Computed values

1. AlNbO4 in Pbcn, -2.4% biaxial strain in the (001) plane: r²SCAN lowest zone-center optical phonon frequency (negative if imaginary) 94.78 cm^-1, average high-frequency dielectric constant 5.017, directionally averaged long-wavelength refractive index 2.240